Simulation summary

[DFT-r2SCAN] La₂Al₃Ge (Pmm2, No. 25): electron-phonon coupling constant λ = 0.360, electron mean free path λ (300 K) = 6.302 nm
[DFT-r2SCAN] Heusler Pd₂InMg: electron-phonon coupling constant λ = 0.323, electron mean free path λ (300 K) = 16.62 nm